crystal  case  method  remark  dissociation energy at 0 K [eV]
breakup of the free negative ion GeHF2⁻ into GeF2⁻ and H fragments  -  ωB97M-V//ωB97X-D3(BJ)  not checked against measurements  2.88
gas-phase dissociation GaCl2(OtBu)⁻ → GaCl2⁻ + OtBu  -  ωB97M-V//ωB97X-D3(BJ)  not checked against measurements  2.10
formation of the O⁺ fragment ion from gaseous GeOCl⁺ by neutral loss of GeCl  -  ωB97M-V//ωB97X-D3(BJ)  not checked against measurements  8.21
the gas-phase dissociation C2F6⁺ → C2F5⁺ + F  parent molecule: hexafluoroethane  ωB97M-V//ωB97X-D3(BJ)  not checked against measurements  2.16